{"formula": "ordered Si0.5Ge0.3Sn0.2", "sg": "R3m, #160", "case": "under 1 GPa", "xc": "PBEsol", "change in volume [%]": -1.495}
{"formula": "TiSiN2O", "sg": "P21, #4", "xc": "PBE", "density [g/cm³]": 2.769, "mean distance to the nearest neighbour [Å]": 1.722, "lattice constant a [Å]": 5.623, "lattice constant b [Å]": 5.069, "lattice constant c [Å]": 5.691, "β of the conventional cell [°]": 117.5}
{"formula": "quartz (SiO2)", "sg": "P3221, #154", "xc": "PBE", "lattice constant a [Å]": 5.029, "lattice constant c [Å]": 5.518, "density [g/cm³]": 2.476, "mean distance to the nearest neighbour [Å]": 1.625, "observed": "a = 4.914, c = 5.405 Å (α-quartz), density = 2.65 g/cm³ (β-quartz (low-temperature form, trigonal), 293 K)"}
{"formula": "CoFe3", "sg": "Pm-3m, #221", "case": "cell parameters taken from Fe3Pt", "xc": "PBEsol", "computed band gap [eV]": 0.00}